Simulation summary

| Formula | Symmetry | Functional | Result |
|---|---|---|---|
| TiHSeBr | No. 160 | r2SCAN+rVV10 | exfoliation energy 21.1 meV/Å²; exfoliation energy 53 meV/atom; layer step in vacuum level 1.06 eV; layer thickness between outermost nuclei 3.51 Å |
| UHfSe4 | C2/m | r2SCAN+rVV10 | exfoliation energy 17.2 meV/Å²; exfoliation energy 77 meV/atom; layer states at Fermi level 0.39 per eV per atom; layer work function 5.22 eV |
| Ca2CuO2Br2 | No. 139 | r2SCAN+rVV10 | exfoliation energy 17.8 meV/Å²; exfoliation energy 38 meV/atom; layer ionisation energy 5.90 eV; layer electron affinity 5.19 eV |
| CuInP2Se6 | P-31c | r2SCAN+rVV10 | exfoliation energy 17.5 meV/Å²; exfoliation energy 62 meV/atom; layer ionisation energy 5.22 eV; layer electron affinity 4.30 eV |
| titanous chloride | No. 15 | r2SCAN+U+rVV10 | exfoliation energy 11.8 meV/Å²; exfoliation energy 49 meV/atom; layer ionisation energy 6.61 eV; layer electron affinity 4.90 eV |
| Pb8O5(PO4)2 | No. 12 | r2SCAN+rVV10 | exfoliation energy 49.5 meV/Å²; exfoliation energy 58 meV/atom; exfoliation energy without relaxing the layer 73.0 meV/Å² |
| V2Mo2O11 | No. 166 | r2SCAN+rVV10 | exfoliation energy 38.0 meV/Å²; exfoliation energy 64 meV/atom; layer ionisation energy 8.96 eV; layer electron affinity 7.87 eV; layer thickness between outermost nuclei 8.84 Å |
| Ca2CdBr6 | No. 12 | r2SCAN+rVV10 | exfoliation energy 10.6 meV/Å²; exfoliation energy 52 meV/atom; exfoliation energy from a better stacking 10.8 meV/Å²; layer ionisation energy 7.79 eV |
| NiSe | P-3m1 | r2SCAN+rVV10 | exfoliation energy 22.5 meV/Å²; exfoliation energy 68 meV/atom; exfoliation energy from a better stacking 29.0 meV/Å²; layer states at Fermi level 0.70 per eV per atom; layer work function 4.89 eV |
| Ba6Pt2Au | P-31m | r2SCAN+rVV10 | exfoliation energy 31.6 meV/Å²; exfoliation energy 192 meV/atom; layer states at Fermi level 0.79 per eV per atom; layer work function 2.65 eV; layer net moment 0.87 μB per formula unit |
| MnHfF6 | No. 12 | r2SCAN+U+rVV10 | exfoliation energy 19.5 meV/Å²; exfoliation energy 65 meV/atom; layer ionisation energy 7.57 eV |
| C14H14N8NiO2 | No. 14 | r2SCAN+rVV10 | exfoliation energy 20.9 meV/Å²; exfoliation energy 17 meV/atom; layer ionisation energy 6.01 eV; layer electron affinity 4.02 eV; layer net moment 2 μB per formula unit |
| Eu(NO3)3 | No. 14 | r2SCAN+rVV10 | exfoliation energy 14.0 meV/Å²; exfoliation energy 16 meV/atom; layer ionisation energy 8.23 eV; layer electron affinity 7.86 eV |
| LaAgP2Se6 | No. 163 | r2SCAN+rVV10 | exfoliation energy 14.7 meV/Å²; exfoliation energy 58 meV/atom; exfoliation energy from a better stacking 15.6 meV/Å²; layer ionisation energy 6.01 eV |
| Ni3Ge2O5(OH)4 | P31m | r2SCAN+U+rVV10 | exfoliation energy 42.2 meV/Å²; exfoliation energy 59 meV/atom; exfoliation energy without relaxing the layer 51.8 meV/Å²; layer step in vacuum level 3.77 eV; layer net moment 6 μB per formula unit |
| TlAsO3 | No. 148 | r2SCAN+rVV10 | exfoliation energy 15.2 meV/Å²; exfoliation energy 31 meV/atom; layer ionisation energy 5.95 eV |